Calculated properties

SnCa2SrS4 (P2/m) by r2SCAN+rVV10 shifted to the HSE06 gap → calculated onset energy in excess of the band gap E_g 0.25 eV, direct absorption onset at α = 10 μm⁻¹ 3.43 eV, 589 nm absorption coefficient due to k-conserving transitions 0.00 per μm, ideal PCE at 0.5 μm absorber thickness (direct transitions only) 6.6 %
Pb2SeS (R-3m) by r2SCAN+rVV10 shifted to the HSE06 gap → calculated onset energy in excess of the band gap E_g 0.19 eV, direct absorption onset at α = 10 μm⁻¹ 1.88 eV, 589 nm absorption coefficient due to k-conserving transitions 17 per μm, ideal PCE at 0.5 μm absorber thickness (direct transitions only) 21.8 %
AmCl3 (P63/m) by r2SCAN shifted to the HSE06 gap → calculated onset energy in excess of the band gap E_g 0.08 eV, direct absorption onset at α = 10 μm⁻¹ 2.84 eV, 589 nm absorption coefficient due to k-conserving transitions 0.00 per μm, ideal PCE at 0.5 μm absorber thickness (direct transitions only) 7.1 %
TlNaO2 (R-3m) by r2SCAN shifted to the HSE06 gap → calculated onset energy in excess of the band gap E_g 0.72 eV, direct absorption onset at α = 10 μm⁻¹ 3.09 eV, 589 nm absorption coefficient due to k-conserving transitions 0.16 per μm, ideal PCE at 0.5 μm absorber thickness (direct transitions only) 10.9 %
MnTcBr6 (P-31m) by r2SCAN+U+rVV10 shifted to the HSE06 gap → calculated onset energy in excess of the band gap E_g 0.10 eV, direct absorption onset at α = 10 μm⁻¹ 2.45 eV, 589 nm absorption coefficient due to k-conserving transitions 0.00 per μm, ideal PCE at 0.5 μm absorber thickness (direct transitions only) 15.5 %
Ca3SbN (P6_3/mmc) by r2SCAN shifted to the HSE06 gap → calculated onset energy in excess of the band gap E_g 0.30 eV, direct absorption onset at α = 10 μm⁻¹ 2.40 eV, 589 nm absorption coefficient due to k-conserving transitions 8.8 per μm, ideal PCE at 0.5 μm absorber thickness (direct transitions only) 23.5 %
Sc2BiTl3Te6 (C2/m) by r2SCAN+rVV10 shifted to the HSE06 gap → calculated onset energy in excess of the band gap E_g 1.05 eV, direct absorption onset at α = 10 μm⁻¹ 2.12 eV, 589 nm absorption coefficient due to k-conserving transitions 9.0 per μm, ideal PCE at 0.5 μm absorber thickness (direct transitions only) 7.3 %
VRb2I2Cl4 (I4/mmm) by r2SCAN+U+rVV10 shifted to the HSE06 gap → calculated onset energy in excess of the band gap E_g 0.15 eV, direct absorption onset at α = 10 μm⁻¹ 1.82 eV, 589 nm absorption coefficient due to k-conserving transitions 15 per μm, ideal PCE at 0.5 μm absorber thickness (direct transitions only) 27.8 %
CaHgF6 (R-3) by r2SCAN shifted to the HSE06 gap → calculated onset energy in excess of the band gap E_g 0.89 eV, direct absorption onset at α = 10 μm⁻¹ 3.42 eV, 589 nm absorption coefficient due to k-conserving transitions 0.00 per μm, ideal PCE at 0.5 μm absorber thickness (direct transitions only) 1.5 %
HfCrCuS4 (Cm) by r2SCAN shifted to the HSE06 gap → calculated onset energy in excess of the band gap E_g 0.42 eV, direct absorption onset at α = 10 μm⁻¹ 2.19 eV, 589 nm absorption coefficient due to k-conserving transitions 4.9 per μm, ideal PCE at 0.5 μm absorber thickness (direct transitions only) 19.2 %
HoCrO4Br (C2/m) by r2SCAN shifted to the HSE06 gap (remark: 4f levels left out) → calculated onset energy in excess of the band gap E_g 0.26 eV, direct absorption onset at α = 10 μm⁻¹ 2.48 eV, 589 nm absorption coefficient due to k-conserving transitions 0.94 per μm, ideal PCE at 0.5 μm absorber thickness (direct transitions only) 20.6 %
KCsPo (P4/nmm) by r2SCAN+rVV10 shifted to the HSE06 gap → calculated onset energy in excess of the band gap E_g 0.15 eV, direct absorption onset at α = 10 μm⁻¹ 3.25 eV, 589 nm absorption coefficient due to k-conserving transitions 0.00 per μm, ideal PCE at 0.5 μm absorber thickness (direct transitions only) 14.0 %
CuKF5 (Imma) by r2SCAN shifted to the HSE06 gap → calculated onset energy in excess of the band gap E_g 0.00 eV, direct absorption onset at α = 10 μm⁻¹ 2.37 eV, 589 nm absorption coefficient due to k-conserving transitions 0.00 per μm, ideal PCE at 0.5 μm absorber thickness (direct transitions only) 15.1 %
KLiTiSe3 (C2/c) by r2SCAN+rVV10 shifted to the HSE06 gap → calculated onset energy in excess of the band gap E_g 0.03 eV, direct absorption onset at α = 10 μm⁻¹ 2.11 eV, 589 nm absorption coefficient due to k-conserving transitions 9.9 per μm, ideal PCE at 0.5 μm absorber thickness (direct transitions only) 30.2 %
CaFe2P2O9H (Pbam) by r2SCAN+U shifted to the HSE06 gap → calculated onset energy in excess of the band gap E_g 1.48 eV, direct absorption onset at α = 10 μm⁻¹ 2.78 eV, 589 nm absorption coefficient due to k-conserving transitions 0.00 per μm, ideal PCE at 0.5 μm absorber thickness (direct transitions only) 6.0 %
SnAg2BaS4 (I222) by r2SCAN shifted to the HSE06 gap → calculated onset energy in excess of the band gap E_g 1.40 eV, direct absorption onset at α = 10 μm⁻¹ 3.24 eV, 589 nm absorption coefficient due to k-conserving transitions 0.12 per μm, ideal PCE at 0.5 μm absorber thickness (direct transitions only) 5.3 %
NiRb2Cl5 (I4mm) by r2SCAN+U+rVV10 shifted to the HSE06 gap → calculated onset energy in excess of the band gap E_g 0.18 eV, direct absorption onset at α = 10 μm⁻¹ 1.67 eV, 589 nm absorption coefficient due to k-conserving transitions 20 per μm, ideal PCE at 0.5 μm absorber thickness (direct transitions only) 25.5 %
Bi2AcRb3Se6 (C2/m) by r2SCAN shifted to the HSE06 gap+SOC → calculated onset energy in excess of the band gap E_g 0.09 eV, direct absorption onset at α = 10 μm⁻¹ 2.32 eV, 589 nm absorption coefficient due to k-conserving transitions 0.00 per μm, ideal PCE at 0.5 μm absorber thickness (direct transitions only) 18.4 %
NpTh2N5 (C2/c) by r2SCAN shifted to the HSE06 gap → calculated onset energy in excess of the band gap E_g 0.02 eV, direct absorption onset at α = 10 μm⁻¹ 2.56 eV, 589 nm absorption coefficient due to k-conserving transitions 1.7 per μm, ideal PCE at 0.5 μm absorber thickness (direct transitions only) 22.6 %
MnAl2H5 (I4mm) by r2SCAN shifted to the HSE06 gap → calculated onset energy in excess of the band gap E_g 1.20 eV, direct absorption onset at α = 10 μm⁻¹ 2.68 eV, 589 nm absorption coefficient due to k-conserving transitions 0.00 per μm, ideal PCE at 0.5 μm absorber thickness (direct transitions only) 5.9 %
Tl2NiGeO6 (C2/m) by r2SCAN+U shifted to the HSE06 gap → calculated onset energy in excess of the band gap E_g 0.62 eV, direct absorption onset at α = 10 μm⁻¹ 2.94 eV, 589 nm absorption coefficient due to k-conserving transitions 1.2 per μm, ideal PCE at 0.5 μm absorber thickness (direct transitions only) 16.4 %
MnLa4Se7 (Cm) by r2SCAN+rVV10 shifted to the HSE06 gap → calculated onset energy in excess of the band gap E_g 0.74 eV, direct absorption onset at α = 10 μm⁻¹ 3.16 eV, 589 nm absorption coefficient due to k-conserving transitions 0.79 per μm, ideal PCE at 0.5 μm absorber thickness (direct transitions only) 13.3 %
CdSbI (P2_1/m) by r2SCAN+rVV10 shifted to the HSE06 gap → calculated onset energy in excess of the band gap E_g 0.42 eV, direct absorption onset at α = 10 μm⁻¹ 2.48 eV, 589 nm absorption coefficient due to k-conserving transitions 3.4 per μm, ideal PCE at 0.5 μm absorber thickness (direct transitions only) 23.3 %
TlRbS4 (P1) by r2SCAN+rVV10 shifted to the HSE06 gap → calculated onset energy in excess of the band gap E_g 0.13 eV, direct absorption onset at α = 10 μm⁻¹ 2.75 eV, 589 nm absorption coefficient due to k-conserving transitions 0.00 per μm, ideal PCE at 0.5 μm absorber thickness (direct transitions only) 9.9 %